Simulation summary

We ran r2SCAN+rVV10 on Re(0001) on top of Zr-terminated orthorhombic perovskite-structured SrZrO₃(101) and found that its spacing is 2.20 Å.
When the (015) surface of Pt2Mo-type VNi2 in Immm (no spin) is calculated with r2SCAN meta-GGA, the work function is 4.73 eV.
When P-3m1 SrMg2Bi2(10-11) on P42/mnm TiO2(100) is calculated with r2SCAN+rVV10 with HSE06 band edges, the valence offset (film less substrate) is 3.67 eV and the conduction offset (film less substrate) is 0.862 eV.
When a cubic MgS(100)/cubic ZnSe(100) stack is calculated with r2SCAN+rVV10, the work of separation is 0.435 J/m², the shortest distance across is 2.41 Å and the interface dipole is -1.09 eV.
We ran r2SCAN+rVV10 on P63mc AlN(11-20) on Fm-3m Cs2SnCl6(100) and found that its work of separation is 0.254 J/m², its shortest distance across is 2.49 Å and its interface dipole is 1.66 eV.
When Si(110) with a Sc₅Si₃ overlayer is calculated with r2SCAN with HSE06 band edges, the electron barrier is 0.206 eV and the hole barrier is 0.913 eV.
We ran r2SCAN+rVV10 on a VSe₂ contact to 1L-Sb₂Te₃ and found that its unrelaxed work of separation is 0.290 J/m², its spacing is 3.42 Å, its work function of the contact is 5.23 eV and its change of vacuum level on adding the sheet is -0.366 eV.
When cubic BaZrO₃(110) covered by orthorhombic BaMgF₄(010) is calculated with r2SCAN+rVV10 with HSE06 band edges, the valence offset (film less substrate) is -2.71 eV and the conduction offset (film less substrate) is 2.08 eV.
When orthorhombic CaTiO₃(010) covered by hexagonal GaN(11-20) is calculated with r2SCAN+rVV10 with HSE06 band edges, the valence offset (film less substrate) is 2.10 eV and the conduction offset (film less substrate) is 1.37 eV.
When a monoclinic Ni₃Sn₄(001)/tetragonal Cu₂HgSiTe₄(001) stack is calculated with r2SCAN+rVV10 (remark: this method failed a lab check: work of separation), the work of separation is 0.878 J/m².
When orthorhombic AgCu₂PS₄(110) covered by orthorhombic ScAlN₂(100) [wurtzite (11-20)] is calculated with r2SCAN+rVV10 with HSE06 band edges, the valence offset (film less substrate) is 0.116 eV and the conduction offset (film less substrate) is 1.83 eV.
When Pca21 ZrO2(110) on Pnma K2SO4(010) is calculated with r2SCAN+rVV10 with HSE06 band edges, the valence offset (film less substrate) is 1.49 eV and the conduction offset (film less substrate) is -0.593 eV.
When a zircon-type CaCrO₄(100)/tetragonal CuGaS₂(101) stack is calculated with r2SCAN+rVV10, the work of separation is 0.382 J/m², the shortest distance across is 1.94 Å and the interface dipole is -0.358 eV.
When tetragonal CaMoO₄(112) covered by antifluorite Na₂O(111) is calculated with r2SCAN+rVV10 with HSE06 band edges, the valence offset (film less substrate) is 3.62 eV and the conduction offset (film less substrate) is 2.39 eV.
When Ca₂Pd₃O₈ (calcium palladium oxide) in R-3m, rhombohedral is calculated with DD-RSH-CAM with spin-orbit coupling, the calculated band gap is 3.89 eV.
We ran r2SCAN with HSE06 band edges on PtSi on SiGe(001) and found that its electron barrier is 0.909 eV and its hole barrier is 0.126 eV.